Computed values

| formula | symmetry | system | method | remark | result |
|---|---|---|---|---|---|
| an extra Ag atom in amorphous SiO2 with one OH group to six Si | - | charge 0, mean over cells' lowest sites | HSE06 on r2SCAN geometries | not checked against measurements; the glass is a bond-switching model; the glass settled further in some cells | solution energy (against a free Ag atom) 0.09 eV |
| ZrB2 | P6/mmm | interstitial Cl, most stable site, Cl next to 2 B, Cl taken from Cl2 gas | r2SCAN+rVV10 on rescaled r2SCAN geometries | not checked against measurements | solution energy (without zero-point energy) 10.89 eV; solution energy (with zero-point energy from r2SCAN) 10.97 eV |
| AlV2C | P6_3/mmc | Nb replacing vanadium (Nb_V) | PBEsol on r2SCAN geometries | not checked against measurements | solution energy (against bulk Nb and bulk V) 0.32 eV |
| interstitial Ta in amorphous Zr41Si11N48 | - | relaxed from the largest voids, site-averaged | RPBE on r2SCAN geometries | not checked against measurements; a learned potential made the glass; the glass settled further at some sites | solution energy (against bulk Ta) 0.59 eV |
| interstitial Al in amorphous Al2SiO5 | - | total cell charge 0, mean over cells of the lowest-energy site | r2SCAN+rVV10 on r2SCAN geometries | not checked against measurements; a learned potential made the glass; charge or spin leaves the guest in some cells | solution energy (against bulk Al) 0.92 eV |
| ZrSi2 | Cmcm | Co replacing Zr (CoZr) | optB86b-vdW on r2SCAN geometries | not checked against measurements | solution energy (against bulk Co and bulk Zr) 2.89 eV |
| MoN | Pnma | Ir replacing N (IrN), rich limits from the elemental reference phases or the onset of spontaneous vacancy formation, neglecting secondary compound phases | DFT-r2SCAN | not checked against measurements; the perfect host can distort, which makes this less sure | solution energy (Mo-rich, Ir from bulk Ir) 5.68 eV; solution energy (N-rich, Ir from bulk Ir) 6.71 eV |
| W2C | P-31m | interstitial Nb | DFT-r2SCAN | not checked against measurements; it pushes an atom of W off its site | solution energy (against bulk Nb) 5.30 eV |
| WC | P-6m2 | Sb replacing W (SbW) | PBEsol on r2SCAN geometries | not checked against measurements | solution energy (against bulk Sb and bulk W) 6.19 eV |
| HfN | Fm-3m | bound Br–vacancy pair, with the vacancy on the Hf site,, Br adjacent to 6 N and 4 Hf, including the cost of creating the Hf vacancy, relative to gas-phase Br2 and pure hafnium | PBEsol on rescaled r2SCAN geometries | not checked against measurements | solution energy (without zero-point energy) 6.89 eV; solution energy (with zero-point energy from r2SCAN) 6.92 eV |
| an extra Y atom in organosilicate glass (SiCOH) with CH2 as a quarter of its bridges | - | charge 0, mean over cells' lowest sites | r2SCAN+rVV10 on r2SCAN geometries | not checked against measurements; the glass is a bond-switching model | solution energy (against bulk Y) 0.74 eV; solution energy (against a free Y atom) -3.60 eV |
| an extra Ca atom in amorphous Al3O3N | - | charge +2, Fermi level at mid-gap, mean over cells' lowest sites | HSE06 on r2SCAN geometries | not checked against measurements; a learned potential made the glass; the glass settled further in some cells | solution energy (against a free Ca atom) -3.84 eV |